Computed values

We ran transition-state theory on HSE06-D3(BJ)//r²SCAN+rVV10 on the reaction O-VOCl2* + H2O → O-VOCl(OH)* + HCl (co-reactant's ligand exchange; following O-H* + VOCl3 → O-VOCl2* + HCl; the grafted V is bonded to one O of the surface) on α-cristobalite SiO2(101) with 4.9 single silanols per nm² (1.63 nm² cell) (remark: r2SCAN+rVV10 missed its lab check on barriers; the products lie above the transition state) and found that its log₁₀ of the rate of crossing the barrier from the gas, per free site, in s⁻¹, at p = 1 Torr and T = 100 °C is 1.2, its log₁₀ of the rate of crossing the barrier from the gas, per free site, in s⁻¹, at p = 1 Torr and T = 200 °C is 1.1, its log₁₀ of the rate of crossing the barrier from the gas, per free site, in s⁻¹, at p = 1 Torr and T = 300 °C is 1.0, its log₁₀ of the rate of crossing the barrier from the gas, per free site, in s⁻¹, at p = 1 Torr and T = 400 °C is 1.0, its log₁₀ of the first-order rate constant for reaction from the adsorbed state, in s⁻¹, at 100 °C is 3.9 and its log₁₀ of the first-order rate constant for reaction from the adsorbed state, in s⁻¹, at 200 °C is 5.4.
When a free-standing (101) slab of polar orthorhombic (Pca21) HfO2 with 8 cation layers (polarization along c, fluorine substituted for oxygen 2:1 on both surfaces, 1 O replaced per surface per 36 Å² cell) is calculated with r²SCAN+rVV10 (remark: not checked against measurements; it may have no barrier to the lower form; only metastable), the ECN of cation layer 7 from the P+ surface is 6.2 and the ECN of cation layer 8 from the P+ surface is 5.4.
When O interstitial defect in a low-density amorphous InGaZnO4 network (5.53 g cm⁻³) (at a site where it rests at charge 0 as a peroxide ion, with O bonded to Zn at 1.98 Å, In at 2.17 Å, and O bonded to Ga at 1.99 Å, Zn at 2.05 Å, In at 2.57 Å, Fermi level at the conduction band minimum, against ½O2) is calculated with r2SCAN (remark: a learned potential made the glass; not checked against measurements, and a related check on crystals missed; a single hole may be bound too weakly; one site in one model), the ΔE_f (charge -1) is 0.09 eV.
When O-deficient orthorhombic Pca2_1 Hf0.75Zr0.25O2 with uncompensated vacancies on 4.69% of the O sites (zero pressure, one Hf24Zr8O61 SQS) is calculated with r²SCAN+rVV10 (remark: not checked against measurements), the computed electronic band gap (counting any defect levels) is 1.17 eV.
When (1,3-cyclohexadiene)(p-cymene)ruthenium adsorbed on bare C54-TiSi2(001) (1.57 nm² cell) is calculated with RPBE//r²SCAN+rVV10 (remark: not checked against measurements; the adsorbed molecule has a nearly broken bond; the slab has a lower form), the molecular adsorption energy (negative if bound) is -0.27 eV.
We ran PBE0-D3(BJ)/SMD//B3LYP-D4 on the wet-etch step in which aqueous OH⁻ breaks the Ti-O bond of the TiO2 cluster model TiF3-OTi(OH)3 (hydrolytic pathway, 1 M etchant, 3 added explicit waters) (remark: this method missed its lab check; the metal has fewer neighbors than in many solids, so may react far more easily than its film; the metal may hold too few waters; ωB97M-V's barriers on metals are below measured ones; forms with a further bridge, which can be much lower, were left out) and found that its activation free energy at 25 °C (largest rise from the reactants or any earlier minimum) is 41.4 kJ/mol and its base-10 logarithm of the per-bond Eyring rate in s⁻¹ at 25 °C and an etchant concentration of 1 mol L⁻¹ is 5.5.
When CCHCHCHC(C)O(a) → CCHCHCC(C)O(a) + H(a) on the Ir(211) facet is calculated with RPBE//rev-vdW-DF2 (remark: not checked against measurements), the reaction energy for separately adsorbed reactants and products is -0.26 eV.
We ran TASK on r²SCAN geometries on 4H-SiC:N (P63mc, [N] = 1.3×10²¹ cm⁻³, 2.78% of C sites) (periodic supercell, dopant charge state q = 0, h site next to 4 Si, undoped r2SCAN cell parameters, site point group 3m, SOC not included) (remark: not checked against measurements; another form is close in energy, and other methods may prefer it) and found that its E_F − E_CBM of the pure host at equal electron concentration with a homogeneous compensating background charge is 0.433 eV.
We ran PBE0-D3(BJ)//ωB97X-D3(BJ) on the gas-phase dissociative electron attachment e⁻ + Si(NEtMe)(OMe)3 → Si(OMe)3⁻ + NEtMe (remark: not checked against measurements) and found that its thermochemical threshold at 0 K is 2.83 eV.
When a Zn atom (neighbours O at 1.95, 1.96 and 1.99 Å; nearest metal Zn at 2.86 Å; 1.92 Å from the defect) at an O vacancy (charge +1; the missing O was bonded to 1 Ga and 3 Zn; nearest metals Ga at 1.7 Å, Zn at 1.9 Å, Zn at 2.2 Å, Zn at 2.7 Å and Zn at 3.3 Å) in amorphous gallium-zinc oxide (1:5 Ga:Zn) is calculated with r2SCAN (remark: a learned potential made the glass; the structure isn't a minimum in HSE06; this form is never the stable one in HSE06), the integrated s spin density within the atom's PAW sphere is 0.038 electrons, the p contribution to the atom's net spin in its projector augmented-wave (PAW) sphere is 0.044 electrons and the d-orbital spin population in the atom's PAW sphere is 0.008 electrons.
When the gas-phase reaction AlMeCl2 + HF → AlFCl2 + CH4 is calculated with transition-state theory on ωB97M(2)//PBE0-D3(BJ) (remark: not checked against measurements; the reactants first form a complex; the barrier from the reactants' complex may be much higher), the decadic logarithm of the rate per molecule (s⁻¹) at T = 200 °C with 100 Pa of the co-reactant is 3.9, the decadic logarithm of the rate per molecule (s⁻¹) at T = 300 °C with 100 Pa of the co-reactant is 3.7 and the decadic logarithm of the rate per molecule (s⁻¹) at T = 400 °C with 100 Pa of the co-reactant is 3.6.
We ran ωB97X-D3(BJ) on gaseous SiMe2(tBu)⁻ (singlet, anion of: (tert-butyl)dimethylsilicon) and found that its smallest silicon–carbon internuclear separation (central atom to ligand) is 1.950 Å, its maximum centre-to-ligand Si–C distance is 1.987 Å, its narrowest C–Si–C angle is 97 ° and its largest carbon–silicon–carbon bond angle is 101 °.